Calculated properties

At the SevenNet-l3i5 (machine-learned potential) level, InAl5As3Bi3 [#156] shows a mean atomic volume of 29.6 Å³/atom.

According to DFT (PBEsol), Sc3CoPd2Ag3Zn3 [#44] has a net magnetization of 0.04 μ_B/atom.

At the MACE-MPA-0 (machine-learned potential) level, WRu2Cu [#225] (remark: without LO-TO splitting) shows an ω_max(Γ) of 184 cm⁻¹.

At the DFT (PBEsol) level, CdRuF6 [#148] (remark: doubtful: two programs disagree under PBEsol) shows a mean atomic volume of 14.2 Å³/atom.

According to GW (G0W0@r²SCAN), Cd3Zn3Se2Te4 [#8] (in the unit cell of Cd3Zn3S2Te4) has a calculated bandgap energy of 1.50 eV.

At the r²SCAN+D3(BJ) level, Zn2SeCl2 [#164] (in the unit cell of Zn2SCl2) shows a calculated lowest direct band-gap energy E_dir of 1.864 eV.

At the DFT (r2SCAN) level, MnRu [#51] shows a ρ_calc of 10.77 g/cm³, an average nearest-neighbor distance of 2.501 Å, a cell length a of 4.084 Å, a length of lattice vector b of 2.630 Å, a unit cell dimension c of 4.478 Å and a Ru-site bond length averaged over the 12 nearest neighbours of 2.583 Å.

At the hybrid DFT (HSE06) level, stannite Cu2CdSnS4 [#121] (+2.4% [001] uniaxial strain, lateral dimensions fixed) shows a calculated lowest direct band-gap energy E_dir of 1.168 eV, an energy difference ΔE with respect to the unstrained lattice of 3.155 meV atom⁻¹ and a uniaxial stress (+ tensile, − compressive) of 1.936 GPa. In the lab, unstrained Cu2CdSnS4 (I-42m) shows a band gap of 1.37 eV.